DFT results

Ca2Au2AsP in P3m1, +5.4% shear strain between [0001] and [11-20]; SG4 (remark: without LO-TO splitting); maximum zone-center phonon frequency (no LO-TO splitting): 231 cm^-1
LuY<sub>2</sub>N<sub>3</sub> in Imm2, No. 44; SevenNet-0+D3(BJ) (machine-learned potential); volume: 17.8 A^3/atom